Computed values

Task: estimate the LDA on r2SCAN+rVV10 geometries result for a slab model of the antipolar orthorhombic Pbca HfO2 (001) surface (free-standing, 6 cation layers) (indexed with a = 10.0 Å, b = 5.2 Å, c = 5.0 Å, clean slab, 2 Hf replaced by Y in the middle layers, with 1 O vacancy, per 52 Å² cell) (remark: not checked against measurements; includes a rearrangement of a face).
Answer: solution energy (taking up bixbyite Y2O3 and giving off monoclinic HfO2) 0.230 eV per Y and magnitude of the change on doping in the vacuum-level step 1.07 eV